r²SCAN run on Ca4Ir4Ru3Au (P2/m) (remark: doubtful: the cell and its end members may not have kept one structure) finished: mixing energy relative to CaIrAu and CaIrRu in the Imma structure = -15.87 meV/atom
LDA run on AuCa₂Ir₂Ru (C2/m, #12) (remark: doubtful: it includes the strain energy of another functional's geometry) finished: mixing energy relative to CaIrAu and CaIrRu in the Imma structure = -6.155 meV/atom